Computed values

- TaSnSe₄ in P-3m1, point defect Sb_Ta, substitution level 1/4: rev-vdW-DF2 substitution energy 1.29 eV
- orthorhombic ZnSb in Pbca, Sn substituting for Sb, 1 in 16: r2SCAN+D3(BJ)-ATM (remark: doubtful: it includes the strain energy of another functional's geometry) substitution energy 0.75 eV
- TaN in P-62m, point defect O_N, substitution level 1/18: MACE-MPA-0 (machine-learned potential) substitution energy -1.16 eV
- InGa3Se3S in P3m1, Sn substituting for In, 1 in 4: r2SCAN+D3(BJ) (remark: doubtful: it includes the strain energy of another functional's geometry) substitution energy 1.58 eV
- GeSe, point defect Cu_Ge in a sheet, substitution level 1/16: r2SCAN+rVV10 (remark: doubtful: it includes the strain energy of another functional's geometry) substitution energy 0.58 eV
- ordered MgS₀.₅Se₀.₅ in R3m, point defect Br_Se (site 1 of 2), substitution level 1/8: PET-OMAD-S+D3(BJ) (machine-learned potential) substitution energy 0.20 eV
- face-centered cubic Cu, point defect Au_Cu, substitution level 1/27: PET-MAD-S 1.6 (machine-learned potential) substitution energy 0.06 eV
- Al₂Cu in P-3m1, point defect Ag_Cu, substitution level 1/9: PET-OMat-S (machine-learned potential) substitution energy 0.34 eV
- 2H-WS₂, vanadium dopant on a tungsten site, doped at 1 in 8, biaxially strained by +4.5% in the (0001) plane: PET-OMat-S (machine-learned potential) (remark: doubtful: it includes the strain energy of another functional's geometry) substitution energy -0.34 eV
- TaNbC in P3m1, Sc substituting for Nb, 1 in 9: r2SCAN (remark: doubtful: it includes the strain energy of another functional's geometry) substitution energy 0.39 eV
- Y₂GeSiO₇ in Cm, point defect N_O (site 1 of 5), substitution level 1/21: vdW-DF2 (remark: doubtful: it includes the strain energy of another functional's geometry) substitution energy 4.56 eV
- Pb₂TiNbO₆ in P4/mmm, point defect N_O (next to 1 Nb and 1 Ti), substitution level 1/18: PBEsol (remark: doubtful) substitution energy 2.72 eV